Calculated properties

We ran DD-PBE0 on V_O in a-In-Ga-Zn-O (In:Ga:Zn = 4:1:1) (Fermi energy at E_C, chemical potential set by ½O2) (remark: a learned potential made the glass; not checked against measurements) and found that its standard deviation over sites of the formation energy (charge +2) is 0.58 eV.